[r²SCAN] TiVSb (space group Pnma): largest atomic moment = 1.48 μB, magnetisation = 0.00 T, size of the spin polarisation at Fermi level = 0.00 %, lead of parallel spins over the best other order = -55 meV per magnetic atom
[r²SCAN] tetragonal Sr₈V₈O₂₃ (space group #139): formation energy = -3.00 eV per atom
[r²SCAN+DMFT at 600 K with a fixed double counting, paramagnetic] trigonal Mg₃Co₂Ru (space group #164), double counting: fixed, bands: r2scan, kelvin: 600: paramagnet's gap by DMFT = 0.0 eV, paramagnet's largest lasting local moment along one axis by DMFT = 0.66 μB, largest instantaneous local moment along one axis by DMFT = 1.46 μB
[r²SCAN] tetragonal Ba₂CuZrN₃ (space group #99): density = 5.83 g/cm³, energy above competing phases = 44 meV/atom, cohesive energy = 5.05 eV/atom
[HSE] rhombohedral SrCaS₂ (space group #166): theoretical band gap = 3.41 eV
[r²SCAN] hexagonal MoBe₂C₂ (space group #194): shear modulus = 247 GPa, Young's modulus = 571 GPa
[r²SCAN+DMFT on the frontier bands at 600 K] rhombohedral CaNbSe₃ (space group #148), bands: r2scan, kelvin: 600: instantaneous local moment along one axis by DMFT on the frontier bands = 1.02 μB
[r²SCAN] hexagonal CaScCF (space group #186): volume = 16.1 Å³ per atom
[HSE] hexagonal Be₇O₄N₂ (space group #194): theoretical least direct gap = 6.70 eV
[r²SCAN] trigonal Sc₂IrO₆ (space group #150): volume = 11.7 Å³ per atom
[r²SCAN+rVV10] monoclinic Ge₃Sb₄ (space group #6): volume = 27.8 Å³ per atom
[r²SCAN+rVV10] hexagonal BiGaO₂ (space group #194): formation energy = -1.35 eV per atom
[r²SCAN] orthorhombic CrAuAl₂ (space group #65): density = 7.55 g/cm³, energy above competing phases = 30 meV/atom, cohesive energy = 3.86 eV/atom, states at Fermi level = 0.27 per eV per atom
[r²SCAN] Ni2Mo3N6 (space group P63/mcm): volume = 9.9 Å³ per atom
[r²SCAN+U+rVV10] Cs2NaLuAl2V8Si14O46 (space group P2): theoretical band gap with spin-orbit coupling = 0.71 eV
[r²SCAN+rVV10] monoclinic ErH₂(BH₄) (space group #11) (remark: 4f moments left out): magnetic moment = 0.00 μB per atom